Compound	Space group	System	Functional	Distance from Ge to its farthest first-shell neighbor [Å]	Strain along the (100) plane normal [%]
monoclinic PbGe3Si14C2	Pm	+2% biaxial strain parallel to (100)	DFT (r2SCAN)	2.498	-0.926